r2SCAN+rVV10 run on orthorhombic C10H8Cl2MnN2 (space group #50) finished: ⟨μ_spin(Mn)⟩ including induced moments = 5 μB
r2SCAN run on Sr2SiS4 (space group Pnma) finished: Si-site V_zz = -0.79 ×10²¹ V/m², η_Q(Si) = 0.82
r2SCAN run on orthorhombic La2PdGa (space group #38) finished: Pd–Ga nearest-neighbor distance = 2.78 Å, La–Ga nearest-neighbor distance = 3.17 Å, La–Pd nearest-neighbor distance = 3.17 Å
r2SCAN run on Fe3NiSb12 (space group R-3) finished: net magnetization = 0.00 μB per atom
HSE06 run on monoclinic CsTlNbCl6 (space group #15) finished: max abs(m) in Nb atomic spheres = 0.64 μB
r2SCAN run on rhombohedral Sc3In3TiS8 (space group #166) finished: avg. Bader vol. (Sc) = 10.1 Å^3, avg. Bader vol. (In) = 26.3 Å^3, avg. Bader vol. (Ti) = 9.1 Å^3, avg. Bader vol. (S) = 27.7 Å^3
r2SCAN run on cubic HfFe4Rh (space group #216) finished: real part of the dielectric function at 633 nm = -7.8, imaginary permittivity ε″ at 633 nm = 30
r2SCAN run on epsilon-NbN (space group P63/mmc) finished: Bader partial charge averaged over Nb sites = 1.62 e, Bader partial charge averaged over N sites = -1.62 e